Within B3LYP-D4/C-PCM, the aqueous cleavage of the Si-Sn bond of SiH3-SnH3 (a cluster model of SiGeSn) by OH⁻ (3 further explicit waters, etchant at 1 mol/L, associative path) (remark: this method missed its lab check) is found to have a ΔG(lower → upper point) at T = 25 °C using the barrier-determining pair from ωB97M-V of 62.2 kJ mol⁻¹.
the aqueous cleavage of the Si-Si bond of Si(SiH3)2(OH)-SiH3 (a cluster model of silicon) by F⁻ (6 further explicit waters, etchant at 1 mol/L, associative path) was studied in B3LYP-D4/C-PCM (remark: this method missed its lab check; rough, as its top isn't a saddle), where its ΔG(lower → upper point) at T = 25 °C using the barrier-determining pair from ωB97M-V equals 80.0 kJ mol⁻¹.
Within B3LYP-D4/C-PCM, the cleavage of the Si–F bond in Si(OH)3-F by aqueous NH3 (3 additional explicit H₂O, etchant at 1 mol L⁻¹, associative reaction path) (remark: this method missed its lab check) is found to have a ΔG(lower → upper point) at T = 25 °C using the barrier-determining pair from ωB97M-V of 58.3 kJ mol⁻¹.
Within B3LYP-D4/C-PCM, the aqueous cleavage of the Hf-O bond of HfF3-OSi(OH)3 (a cluster model of a silicate of Hf) by OH⁻ (3 further explicit waters, etchant at 1 mol/L, hydrolysis) (remark: this method missed its lab check; rough, as its top isn't a saddle; the metal has fewer neighbors than in many solids, so may react far more easily than its film; the metal may hold too few waters; ωB97M-V's barriers on metals are below measured ones; forms with a further bridge, which can be much lower, were left out) is found to have a ΔG(lower → upper point) at T = 25 °C using the barrier-determining pair from ωB97M-V of 52.7 kJ mol⁻¹.
Si-Si bond oxidation by peracetic acid in water (Si cluster model SiH2(OH)-SiH(SiH3)2) (extra explicit H2O: 3, etchant: 1 mol/L, reaction type: multistep oxidation) was studied in B3LYP-D4/C-PCM (remark: this method missed its lab check), where its ΔG(lower → upper point) at T = 25 °C using the barrier-determining pair from ωB97M-V equals 72.7 kJ mol⁻¹.
Within B3LYP-D4/C-PCM, the aqueous cleavage of the Sn-O bond of Sn(CH3)(OH)2-OSn(OH)2CH3 (a cluster model of a tin-oxo resist) by OH⁻ (hydrolytic pathway, 1 M etchant, 3 added explicit waters) (remark: this method missed its lab check; rough, as its top isn't a saddle; the metal has fewer neighbors than in many solids, so may react far more easily than its film; the metal may hold too few waters; ωB97M-V's barriers on metals are below measured ones; forms with a further bridge, which can be much lower, were left out) is found to have a ΔG(lower → upper point) at T = 25 °C using the barrier-determining pair from ωB97M-V of 26.8 kJ mol⁻¹.
aqueous-phase Si–O bond scission in the SiO2 cluster model Si(OH)F2-OSiH3 by HF in the presence of H3PO4 (reactants plus 3 explicit H2O, preformed etchant complex conc. 1 M, associative mechanism) was studied in B3LYP-D4/C-PCM (remark: this method missed its lab check), where its ΔG(lower → upper point) at T = 25 °C using the barrier-determining pair from ωB97M-V equals 46.8 kJ mol⁻¹.
Within B3LYP-D4/C-PCM, the cleavage of the Si-Si bond in the Si model cluster Si(OH)3-SiH3 by HO2⁻ in aqueous solution with retention of the anion's O-O bond (3 additional explicit H₂O, etchant at 1 mol L⁻¹, associative reaction path) (remark: this method missed its lab check) is found to have a ΔG(lower → upper point) at T = 25 °C using the barrier-determining pair from ωB97M-V of 70.0 kJ mol⁻¹.
the aqueous cleavage of the Si-Ge bond of SiH(GeH3)F-GeH3 (a cluster model of SiGe) by water (3 further explicit waters, in pure water, associative path) was studied in B3LYP-D4/C-PCM (remark: this method missed its lab check; ωB97M-V's barriers for Ge and SiGe are far above those from measured etch rates), where its ΔG(lower → upper point) at T = 25 °C using the barrier-determining pair from ωB97M-V equals 84.8 kJ mol⁻¹.
Within B3LYP-D4/C-PCM, hydrolysis of Si(OH)2F–OSiH3 (a cluster mimicking SiO2) at the Si–O bond promoted by H3PO4(aq) (3 additional explicit H₂O, etchant at 1 mol L⁻¹, associative reaction path) (remark: this method missed its lab check) is found to have a ΔG(lower → upper point) at T = 25 °C using the barrier-determining pair from ωB97M-V of 51.9 kJ mol⁻¹.
the aqueous cleavage of the Si-Si bond of SiH2-SiH2 in the ring SiH2(SiH2)3 (a cluster model of amorphous silicon) by water (extra explicit H2O: 3, medium: pure water, mechanism: direct with no adduct) was studied in B3LYP-D4/C-PCM (remark: this method missed its lab check), where its ΔG(lower → upper point) at T = 25 °C using the barrier-determining pair from ωB97M-V equals 98.7 kJ mol⁻¹.
Si-N bond breaking by H2O (aqueous, Si3N4 cluster model Si(OH)3-NH2) (no further explicit waters, etchant at 1 mol/L, associative path) was studied in B3LYP-D4/C-PCM (remark: this method missed its lab check; ωB97M-V's Si-N barriers are far below those from measured etch rates), where its ΔG(lower → upper point) at T = 25 °C using the barrier-determining pair from ωB97M-V equals 91.5 kJ mol⁻¹.